DFT results

formula  symmetry  theory  shift in formation energy E_f on going from DFT to RPA [eV per atom]
Suzuki-type MgLi6Br8  Fm-3m  derived from VASP (r2SCAN) and from the RPA on formation and cohesion (on r2SCAN's orbitals)  -0.041
Sc5Ru4Pb  R-3m  derived from VASP (r2SCAN) and from the RPA on formation and cohesion (on r2SCAN's orbitals)  0.04
TaBeGa intermetallic  P6_3/mmc  derived from VASP (r2SCAN) and from the RPA on formation and cohesion (on r2SCAN's orbitals)  0.00
half-Heusler CaLiAs  -  derived from VASP (r2SCAN) and from the RPA on formation and cohesion (on r2SCAN's orbitals)  0.075
TiPt2  Immm  derived from VASP (r2SCAN) and from the RPA on formation and cohesion (on r2SCAN's orbitals)  0.048
Pd5HgSe  P4/mmm  derived from ABINIT (r2SCAN) and from the RPA on formation and cohesion (on r2SCAN's orbitals)  -0.019
Ni2SbTe  P-6m2  derived from VASP (r2SCAN) and from the RPA on formation and cohesion (on r2SCAN's orbitals)  -0.035
KGa3 intermetallic  I-4m2  derived from our DFT code (r2SCAN) and from the RPA on formation and cohesion (on r2SCAN's orbitals)  0.04
AgAlTe2  I-42d  derived from our DFT code (r2SCAN) and from the RPA on formation and cohesion (on r2SCAN's orbitals)  -0.042
Sc2Sr3Li2O5S2  I4/mmm  derived from our DFT code (r2SCAN) and from the RPA on formation and cohesion (on r2SCAN's orbitals)  -0.02
AlTa4C3 MAX phase  -  derived from our DFT code (r2SCAN) and from the RPA on formation and cohesion (on r2SCAN's orbitals)  -0.032
Ti3Zn2 intermetallic  I4/mmm  derived from VASP (r2SCAN) and from the RPA on formation and cohesion (on r2SCAN's orbitals)  0.054
BaAg2Al3  P6/mmm  derived from ABINIT (r2SCAN) and from the RPA on formation and cohesion (on r2SCAN's orbitals)  -0.008
hafnium zirconium carbide HfZr2C3  P-3m1  derived from our DFT code (r2SCAN) and from the RPA on formation and cohesion (on r2SCAN's orbitals)  -0.002
calcium gallium germanide Ca2Ga7Ge  P-4m2  derived from our DFT code (r2SCAN) and from the RPA on formation and cohesion (on r2SCAN's orbitals)  0.05
Hf2Ti3Ge4  P21/c  derived from our DFT code (r2SCAN) and from the RPA on formation and cohesion (on r2SCAN's orbitals)  0.056
WC-type chromium monocarbide  -  derived from our DFT code (r2SCAN) and from the RPA on formation and cohesion (on r2SCAN's orbitals)  -0.115
Mg2Pt3Sn2 intermetallic  P-4m2  derived from VASP (r2SCAN) and from the RPA on formation and cohesion (on r2SCAN's orbitals)  -0.005
calcium yttrium sulfide CaY6S8  Fm-3m  derived from our DFT code (r2SCAN) and from the RPA on formation and cohesion (on r2SCAN's orbitals)  0.038
cesium lithium gallium fluoride Cs2LiGaF6  P-3m1  derived from our DFT code (r2SCAN) and from the RPA on formation and cohesion (on r2SCAN's orbitals)  0.04
orthorhombic platinum monogermanide  -  derived from our DFT code (r2SCAN) and from the RPA on formation and cohesion (on r2SCAN's orbitals)  0.021
zinc-blende HgSe  F-43m  derived from ABINIT (r2SCAN) and from the RPA on formation and cohesion (on r2SCAN's orbitals)  0.017
palladium sulfide Pd3S8  P-1  derived from our DFT code (r2SCAN) and from the RPA on formation and cohesion (on r2SCAN's orbitals)  0.064
rubidium lithium vanadium sulfide Rb2LiVS4  Fddd  derived from our DFT code (r2SCAN) and from the RPA on formation and cohesion (on r2SCAN's orbitals)  0.066